## KSrGeNbO6 (#194)
DFT-r2SCAN results
net spin moment: 0.00 μB per atom

## MnGaSi (#129)
DFT-r2SCAN results
net spin moment: 0.00 μB per atom

## NiIn2O5 (#62)
r2SCAN+U results
ΔEf: -1.39 eV/atom

## NaTi(CN2)2 (R-3m)
DFT-r2SCAN results
G-modulus: 29 GPa
Young's modulus: 78 GPa

## InAsSe3 (Pmn21)
r2SCAN+rVV10 results
net spin moment: 0.00 μB per atom

## Y3Fe4Ni2Ge6 (I4/mmm)
DFT-r2SCAN results
bulk modulus K: 117 GPa

## Mg3SiPN5 (#186)
r2SCAN+rVV10 results
net spin moment: 0.00 μB per atom

## Ag2ScSbO5 (#143)
r2SCAN+rVV10 results
ΔEf: -1.76 eV/atom

## CuCoInO4 (#160)
r2SCAN+U results
density: 6.23 g/cm3
D(EF): 0.183 per eV per atom

## TiVO4 (#65)
r2SCAN+U results
density: 4.45 g/cm3
E_hull (compound itself excluded from the hull): 25 meV/atom

## tetragonal barium molybdate
DFT-r2SCAN results
density: 4.91 g/cm3
E_hull (compound itself excluded from the hull): -116 meV/atom
atomisation energy per atom: 5.93 eV/atom
experiment: density = 4.975 g/cm³ (298 K)

## Pa2CoAl3 (#194)
DFT-r2SCAN results
net spin moment: 0.01 μB per atom

## VSe2 (P-3m1)
DFT (LDA) results
density: 6.38 g/cm3
E_hull (compound itself excluded from the hull): -43 meV/atom
D(EF): 0.78 per eV per atom

## CuFeNbO6 (#47)
r2SCAN+U results
mean atomic volume: 13.3 Å3/atom

## FeRu4AlB4 (Pmmm)
a learned potential, on a structure that the potential relaxed and DFT didn't results
V_MLIP (MLIP-relaxed geometry, not DFT-relaxed): 10.40 Å3/atom
formation energy from a machine-learning potential on its own relaxed structure without DFT relaxation: -0.207 eV/atom
MLIP energy above competing phases (MLIP-relaxed structure, no DFT relaxation): 196 meV/atom

## LiAlMo4O8 (#216)
DFT-HSE06 results
calculated bandgap energy: 2.47 eV

## Ge3C3Sb2 (#156)
r2SCAN+rVV10 results
ΔEf: 0.06 eV/atom

## Zn5Fe2O8 (#160)
r2SCAN+U results
density: 5.48 g/cm3
E_hull (compound itself excluded from the hull): 36 meV/atom

## Fe2Si4O11 (#2)
r2SCAN+U+rVV10 results
net spin moment: 0.00 μB per atom

## W4CrSi3 (#140)
DFT-r2SCAN results
density: 13.07 g/cm3
E_hull (compound itself excluded from the hull): -13 meV/atom
atomisation energy per atom: 6.37 eV/atom
D(EF): 0.46 per eV per atom

## ZrFe4Si2 (Pnnm), (010) surface
DFT-r2SCAN results
surface energy γ: 2.31 J/m²

## Nb2PdSn2 (#28)
DFT-r2SCAN results
net spin moment: 0.00 μB per atom

## cadmium polonide (CdPo) (#58)
DFT-r2SCAN results
calculated bandgap energy: 0.27 eV

## Nb4MnC2 (#63), double counting: fixed, bands: pbesol, kelvin: 600
PBEsol+DMFT at 600 K with a fixed double counting, paramagnetic results
paramagnetic DMFT band gap: 0.0 eV
mass enhancement m*/m from DFT+DMFT: 1.43
DMFT electronic specific heat coefficient per formula unit: 13.8 mJ/(mol K²)
maximum persistent local magnetic moment along one axis in the paramagnetic state (DMFT): 0.71 μB
maximum DMFT instantaneous local moment √⟨m_z²⟩: 2.18 μB